First-principles data

| Crystal | Space group | Functional | Result |
|---|---|---|---|
| BaBiO2Br | Cmmm, #65 | r2SCAN+rVV10 | density 6.59 g/cm³; energy above competing phases 32 meV/atom; cohesive energy 4.55 eV/atom |
| RbVF3 | P63/mmc, #194 | r2SCAN+U | density 4.15 g/cm³; energy above competing phases 34 meV/atom |
| Ta2Cr3Fe | P63/mmc | PBEsol | density 12.11 g/cm³; states at Fermi level 1.32 per eV per atom |
| KCaNi4As4 | P4/mmm, #123 | r2SCAN+rVV10 | density 5.69 g/cm³; energy above competing phases 19 meV/atom; cohesive energy 4.07 eV/atom; states at Fermi level 0.58 per eV per atom |